Simulation summary

When Cu2SnGeP4 [I-4] is calculated with PET-OMAD-S (machine-learned potential), the elastic stiffness coefficient c44 is 28.86 GPa, the ν_VRH is 0.389, the aggregate compressional wave velocity V_P is 4.863 km/s, the polycrystalline transverse sound velocity is 2.072 km/s and the Debye temperature from elastic constants is 259.1 K.
We ran HSE06+D3 on Ca₂AsPS₆ [R3] and found that its volume is 25.1 Å³ per atom.
We ran r2SCAN meta-GGA on Ag₄In₃SnSb₄ [Pm] and found that its alloy formation enthalpy from the Ima2 parent compounds AgInSb and AgSnSb is -4.363 meV per atom.
We ran rVV10 on KSrSb [P4/nmm] and found that its conduction-band effective mass is 0.21 mₑ.